DFT results

HfMgO6Y2 (P21/c)
functional: r2SCAN meta-GGA
lattice parameter a: 5.396 Å
b-axis lattice constant: 5.675 Å
cell parameter along the c axis: 9.490 Å

B2 rhodium aluminide (Pm-3m)
functional: DFT (PBEsol)
lattice parameter a: 2.972 Å
observed: a = 2.981 Å (B2)